r2SCAN+rVV10 predicts that PSeSN3Cl2 (No. 2) (lattice fixed to that of VSeSN3Cl2) (remark: doubtful) has a directionally averaged hole effective mass (harmonic mean) of 0.830 m0. rMS-RPBEl gives Ti5In2 (No. 12) (remark: doubtful: it includes the strain energy of another functional's geometry) a formation energy per atom of -0.17 eV/atom. DFT-PBEsol gives MnAu5 (No. 59) (+1.2% equibiaxial strain in (100)) an average volume per atom of 16.6 Å³/atom. DFT-PBEsol predicts that InGaSSe (No. 31) (remark: doubtful: it relaxed to a cell whose proportions differ from the given one's by over 8%) has an average volume per atom of 22.6 Å³/atom.